Simulation summary

HSE06 predicts that the (001) facet of Sn2Au2Sr3 [C2/m] (22.7 Å thick) has a density of states within about 0.2 eV of the Fermi energy of 0.550 states/eV per atom.

LDA gives the (10-10) facet of Al3Ni2IrY3 [P-62m] (18.1 Å thick) an E_vac − E_F of 3.26 eV.

HSE06 predicts that a Co substitutional on Pd (4-fold site) in palladium silicide [P31m] (substituted fraction x = 1/18) has a density of states within about 0.4 eV of the Fermi energy of 0.217 states/eV per atom.

HSE06 gives neutral interstitial Se in MnCuNaSe2 [Cm] (30-atom host supercell, chemical potentials taken from the elemental phases) (remark: doubtful: it includes the strain energy of another functional's geometry) an energy of formation of 3.51 eV.